Q: What does LAK on r2SCAN geometries give for Si3Ge (P-4m2) with a substitutional Ga concentration of 1.9×10²⁰/cm³ (0.521% of Si lattice sites) (ordered (non-random) alloy, ordered array of neutral dopants, site adjacent to 2 Si and 2 Ge atoms, undoped-host r2SCAN cell, site point group C2v, SOC off) (remark: the same calculation in HSE06 missed its lab check; another form is close in energy, and other methods may prefer it)?
A: The optical effective mass of the undoped host at the same hole concentration in the rigid-band approximation is 0.328 m_e and the unscreened plasma energy of the undoped host in the rigid-band approximation at the same hole concentration is 0.890 eV.

Q: What does TASK on r2SCAN geometries give for bulk BP (F-43m) in which Ge substitutes for 6.25% of the P (N_Ge = 2.7×10²¹ cm⁻³) (periodic dopants in the neutral charge state, lattice vectors of the r2SCAN-relaxed undoped host, spin-orbit effects omitted) (remark: the same calculation in HSE06 missed its lab check)?
A: The optical effective mass of the undoped host at the same hole concentration in the rigid-band approximation is 0.403 m_e and the unscreened plasma energy of the undoped host in the rigid-band approximation at the same hole concentration is 3.03 eV.

Task: estimate the r2SCAN meta-GGA result for bulk GaP (F-43m) in which C substitutes for 6.25% of the P (N_C = 1.5×10²¹ cm⁻³) (periodic dopants in the neutral charge state, lattice vectors of the r2SCAN-relaxed undoped host, spin-orbit effects omitted) (remark: the same calculation in HSE06 missed its lab check).
Answer: optical effective mass of the undoped host at the same hole concentration in the rigid-band approximation 0.483 m_e and unscreened plasma energy of the undoped host in the rigid-band approximation at the same hole concentration 2.10 eV

Q: What does r2SCAN meta-GGA give for InAlP2 (P-4m2) with S on 6.25% of the P sites (1.4×10²¹ cm⁻³) (ordered alloy, periodic array of neutral dopants, at the undoped r2SCAN lattice, no spin-orbit coupling) (remark: the same calculation in HSE06 missed its lab check)?
A: The optical effective mass of the undoped host in the rigid-band approximation at the same electron concentration is 0.446 m_e and the rigid-band unscreened plasma energy of the pristine host at equal electron density is 2.05 eV.